Fm-3m SrS(100) on Fddd InOF(101), fit 2 was studied in r²SCAN+rVV10 with HSE06 band edges, where its VBM of SrS relative to InOF equals 2.66 eV and its CBM of SrS relative to InOF equals 2.93 eV.
Within HSE06 with r²SCAN's spin-orbit shift, PbBi2Te4/PtO2 bilayer is found to have a calculated Eg(PtO2) of 3.43 eV.
FeMn3P4 [Pm] was studied in r2SCAN meta-GGA, where its ρ_calc equals 5.93 g/cc, its signed distance to the hull of all other phases (positive above) equals 4 meV per atom, its atomization energy per atom equals 4.01 eV per atom and its D(EF) equals 0.36 per eV per atom.
the junction between AlGaN (37.5% Al) and AlGaN (6.25% Al), pseudomorphic on ZnO(0001) was studied in HSE06 + spin-orbit coupling (remark: this method failed a lab check: barrier for holes), where its VBM of Al0.375Ga0.625N relative to Al0.0625Ga0.9375N equals -0.139 eV.
P-3m1 HfS2(0001) on P-3m1 CaCd2Sb2(0001) was studied in r²SCAN+rVV10, where its work of separation equals 0.449 J m⁻², its closest atomic contact across the interface equals 2.80 Å and its interfacial dipole energy equals 1.09 eV.
PtSeS/SnSb2Te4 bilayer was studied in r²SCAN+rVV10 with HSE06 band edges, where its CBM of PtSeS relative to SnSb2Te4 equals 0.163 eV.
Within r²SCAN+rVV10 with HSE06 band edges, Pnma CaSc2O4(100) on P63mc ZnO(10-10) is found to have a VBM of CaSc2O4 relative to ZnO of 0.0201 eV and a CBM of CaSc2O4 relative to ZnO of 2.69 eV.
Within r²SCAN+rVV10 with HSE06 band edges, orthorhombic Cu2MgSiSe4 (010) with an orthorhombic InS (010) overlayer is found to have a VBM of InS relative to Cu2MgSiSe4 of -0.806 eV and a CBM of InS relative to Cu2MgSiSe4 of -1.03 eV.